First-principles data

[DFT-r2SCAN] Co₂CrGe (P4/mmm), +0.8% (110) biaxial strain: magnetic moment per atom = 1.00 μ_B/atom
[rVV10] SnMnSe₄ (P2/m), up-down-up-down spin configuration: magnetic moment per atom = 0.00 μ_B/atom
[DFT-r2SCAN] Sr2Cu2Cr2TeS5 (Pm), on the lattice of Ba2Cu2Cr2TeS5: magnetic moment per atom = 0.50 μ_B/atom
[DFT-HSE06] Pb₂Mn₂Ba (I4/mmm): magnetic moment per atom = 0.00 μ_B/atom